Calculated properties

HSE06 hybrid DFT gives Ni on C's site in 4H-SiC (P63mc) (on the 2a site with 4 Si neighbours at a mean 1.89 Å, with the pure elements as reservoirs) (remark: a hybrid suits this metal reservoir poorly; not checked against measurements) a defect formation energy with EF halfway between the VBM and CBM of 4.70 eV, an equilibrium charge state for a mid-gap Fermi level of 2 e, an E_form at the VBM (q = +2) of 1.56 eV, an E_form at the VBM (q = +1) of 3.23 eV, an E_form at the VBM (q = 0) of 5.12 eV and an E_form at the VBM (q = -1) of 7.85 eV.
r2SCAN with HSE06 band edges gives an interstitial fluorine atom in monoclinic ZrO2 (Δμi = 0 for all elements, relative to the elemental phases) (remark: a lower state may be missing; not checked against measurements) a defect formation energy with EF halfway between the VBM and CBM of -1.52 eV and an equilibrium charge state for a mid-gap Fermi level of -1 e.
rev-vdW-DF2 with HSE06 band edges gives substitutional germanium on the niobium site in trigonal LiNbO3 (Δμi = 0 for all elements, relative to the elemental phases) (remark: not checked against measurements) a defect formation energy with EF halfway between the VBM and CBM of 5.18 eV and an equilibrium charge state for a mid-gap Fermi level of -1 e.
r2SCAN with HSE06 band edges predicts that substitutional tin on the titanium site in rutile (TiO2) (Δμi = 0 for all elements, relative to the elemental phases) (remark: not checked against measurements) has a defect formation energy with EF halfway between the VBM and CBM of 4.66 eV and an equilibrium charge state for a mid-gap Fermi level of 0.00 e.
rev-vdW-DF2 with HSE06 band edges predicts that substitutional phosphorus on the arsenic site in As2Se3 (C2/m) (at the 4i position with 3 Se nearest neighbours, average bond length 2.47 Å, with elemental reservoirs) (remark: not checked against measurements) has a defect formation energy with EF halfway between the VBM and CBM of 0.33 eV and an equilibrium charge state for a mid-gap Fermi level of 0.00 e.
r2SCAN with HSE06 band edges gives an interstitial platinum atom in alpha-Si3N4 (Δμi = 0 for all elements, relative to the elemental phases) (remark: a lower state may be missing; not checked against measurements) a defect formation energy with EF halfway between the VBM and CBM of 4.36 eV and an equilibrium charge state for a mid-gap Fermi level of 0.00 e.
r2SCAN with HSE06 band edges gives C on Zr's site in HfZrO4 (P-1) (an ordered alloy, with the pure elements as reservoirs) (remark: not checked against measurements) a defect formation energy with EF halfway between the VBM and CBM of 9.27 eV and an equilibrium charge state for a mid-gap Fermi level of 0.00 e.
HSE06 hybrid DFT predicts that substitutional arsenic on the oxygen site in α-SnO (P4/nmm) (Δμi = 0 for all elements, relative to the elemental phases) (remark: an unsure finite-size correction; not checked against measurements) has a defect formation energy with EF halfway between the VBM and CBM of 4.96 eV, an equilibrium charge state for a mid-gap Fermi level of -1 e and an E_form at the VBM (q = -1) of 5.13 eV.
r2SCAN with HSE06 band edges predicts that substitutional chlorine in cubic diamond (C) (Δμi = 0 for all elements, relative to the elemental phases) (remark: not checked against measurements) has a defect formation energy with EF halfway between the VBM and CBM of 15.05 eV and an equilibrium charge state for a mid-gap Fermi level of 0.00 e.
HSE06 hybrid DFT gives substitutional zinc on the molybdenum site in rhombohedral MoS2 (Δμi = 0 for all elements, relative to the elemental phases) (remark: a hybrid suits this metal reservoir poorly; not checked against measurements) a defect formation energy with EF halfway between the VBM and CBM of 5.12 eV, an equilibrium charge state for a mid-gap Fermi level of -1 e, an E_form at the VBM (q = 0) of 5.61 eV, an E_form at the VBM (q = -1) of 5.79 eV, an E_form at the VBM (q = -2) of 6.64 eV and an E_form at the VBM (q = -3) of 7.94 eV.
r2SCAN with HSE06 band edges predicts that substitutional barium on the tin site in rutile SnO2 (P42/mnm) (Δμi = 0 for all elements, relative to the elemental phases) (remark: not checked against measurements) has a defect formation energy with EF halfway between the VBM and CBM of 4.85 eV and an equilibrium charge state for a mid-gap Fermi level of -1 e.
HSE06 hybrid DFT predicts that Ag on Ga's site in alpha-Ga2O3 (R-3c) (with the pure elements as reservoirs) (remark: not checked against measurements) has a defect formation energy with EF halfway between the VBM and CBM of 6.76 eV, an equilibrium charge state for a mid-gap Fermi level of 0.00 e, an E_form at the VBM (q = +2) of 4.64 eV, an E_form at the VBM (q = +1) of 5.52 eV, an E_form at the VBM (q = 0) of 6.76 eV and an E_form at the VBM (q = -1) of 9.17 eV.